First-principles data

tetragonal thallium indium diselenide was studied in r2SCAN+rVV10, where its lowest optical vibration at Γ equals 21 cm⁻¹ and its highest vibration at Γ, with the longitudinal shift equals 235 cm⁻¹.

Within r²SCAN, the (001) surface of Ba(O2)F in Cmme is found to have a surface energy of 0.20 J/m².